Within DFT-r2SCAN, orthorhombic Ca₂IrCuGa [Imm2, No. 44] is found to have an unscreened plasma frequency of 4.27 eV, a root-mean-square Fermi velocity of 5.72 ×10⁵ m/s, a bulk resistivity × electron mean free path of 16.7 ×10⁻¹⁶ Ω m², a smallest intraband plasma frequency of 2.76 eV, a largest principal plasma frequency of 6.01 eV and a ρ × λ (best axis) of 9.55 ×10⁻¹⁶ Ω m².